Ru4MoTi5 (P4/mmm, no. 123) (+1.5% shear strain between [001] and [110]) was studied in BEEF-vdW, where its density of states within about 0.2 eV of the Fermi level equals 0.570 states/eV per atom. Within v2-sregTM, RhCo2Fe (I4/mmm, no. 139) is found to have a density of states within about 0.2 eV of the Fermi level of 0.907 states/eV per atom, a mean Fermi velocity of 3.361 10⁵ m/s, a spin polarisation near the Fermi level of -45.40 % and a largest spin moment on one atom of 2.710 μB. Within r2SCAN+rVV10, BaRh2Sb2 (I4/mmm) (on the lattice of BaRh2As2) is found to have a density of states within about 0.2 eV of the Fermi level of 0.461 states/eV per atom. Within PBEsol, InHgAs (C2/m, no. 12) is found to have a density of states within about 0.2 eV of the Fermi level of 0.362 states/eV per atom. Within AM05, BiTiSr2Se6 (R-3, no. 148) is found to have a density of states within about 0.2 eV of the Fermi level of 0.652 states/eV per atom. Mn2C (Pnnm, no. 58) was studied in PBEsol, where its density of states within about 0.2 eV of the Fermi level equals 1.213 states/eV per atom, its spin polarisation near the Fermi level equals 39.48 %, its largest spin moment on one atom equals 1.520 μB, its magnetocrystalline anisotropy (positive for an easy axis) equals -0.103 meV/atom, its magnetocrystalline anisotropy per volume (positive for an easy axis) equals -1.766 MJ/m³ and its orbital moment of the most magnetic element equals 0.007 μB. Within optB86b-vdW, GaCsCl3 (Pm-3m, no. 221) is found to have a density of states within about 0.2 eV of the Fermi level of 0.178 states/eV per atom. MgZr3N4 (Pm-3m) was studied in HSE06, where its density of states within about 0.2 eV of the Fermi level equals 0.136 states/eV per atom, its shear modulus (Hill average) equals 175.9 GPa, its Young's modulus (Hill average) equals 428.3 GPa, its elastic constant C11 equals 491.6 GPa, its elastic constant C12 equals 133.1 GPa and its elastic constant C44 equals 173.7 GPa. Sn2Zn2Sr3 (Immm, no. 71) (+1.5% biaxial strain in the (001) plane) was studied in PBEsol, where its density of states within about 0.2 eV of the Fermi level equals 0.410 states/eV per atom, its energy relative to the unstrained cell equals 2.876 meV/atom and its mean in-plane stress, positive in tension equals 1.150 GPa. SnGa3Zn4Sr2 (P-4m2, no. 115) (at 6 GPa) was studied in TPSS, where its density of states within about 0.2 eV of the Fermi level equals 0.319 states/eV per atom. Within LDA, IrTaTi2 (Ama2, no. 40) is found to have a density of states within about 0.2 eV of the Fermi level of 1.023 states/eV per atom. CuSr2O2Cl2 (I4/mmm, no. 139) (on the lattice of Ca2CuO2Cl2) was studied in PBEsol, where its density of states within about 0.2 eV of the Fermi level equals 0.112 states/eV per atom. Within r2SCAN+rVV10, Nb3Fe (P4/mmm) is found to have a density of states within about 0.2 eV of the Fermi level of 0.972 states/eV per atom, a mean Fermi velocity of 4.389 10⁵ m/s, a spin polarisation near the Fermi level of -5.37 % and a largest spin moment on one atom of 2.285 μB. AlLi2 (Cmcm, no. 63) (on the lattice of Ti2Al) was studied in r2SCAN (remark: doubtful: a control may not isolate what it is meant to, or may not be quite as described), where its density of states within about 0.2 eV of the Fermi level equals 0.338 states/eV per atom. RuCu3Ti5 (I-4m2) was studied in r2SCAN, where its density of states within about 0.2 eV of the Fermi level equals 1.239 states/eV per atom. WN2 (R-3m) was studied in BEEF-vdW, where its density of states within about 0.2 eV of the Fermi level equals 0.353 states/eV per atom, its mean Fermi velocity equals 4.971 10⁵ m/s, its shear modulus (Hill average) equals 62.35 GPa, its Young's modulus (Hill average) equals 175.0 GPa, its elastic constant C11 equals 373.6 GPa and its elastic constant C12 equals 271.4 GPa.